Computed values

HSE06@PBE gives the ordered Cd0.5Zn0.5Se(11-20) surface [#156] (8.3 Å thick film) an E_vac − E_CBM of 3.78 eV.
HSE03 predicts that a 2D slab of hafnium diselenide has an E_vac − E_CBM of 4.85 eV.
DFT-PBEsol gives the B2Te5(100) surface [#87] (12.0 Å thick film) an E_vac − E_CBM of 4.51 eV.
DFT-PBE gives the Si2GeN4(010) surface [#11] (7.5 Å thick film) an E_vac − E_CBM of 4.86 eV.